With RPBE on r²SCAN geometries, we obtain for solute Bi atoms in Ta2N (space group #162) (chemical potentials bounded by the elemental phases or spontaneous vacancy formation, competing compounds not considered) (remark: the same calculation in r2SCAN missed its lab check; this route is in doubt) an equilibrium activation energy of diffusion by Ta vacancies, from its most stable site (Ta-rich) of 4.87 eV and an equilibrium activation energy of diffusion by Ta vacancies, from its most stable site (N-rich) of 3.70 eV.

With PBEsol on r²SCAN geometries, we obtain for solute W atoms in TaN (space group #189) (chemical potentials bounded by the elemental phases or spontaneous vacancy formation, competing compounds not considered) (remark: the same calculation in r2SCAN missed its lab check; may not be converged with the cell's size; this route is in doubt) an equilibrium activation energy of diffusion by Ta vacancies, from its most stable site (Ta-rich) of 7.03 eV and an equilibrium activation energy of diffusion by Ta vacancies, from its most stable site (N-rich) of 4.34 eV.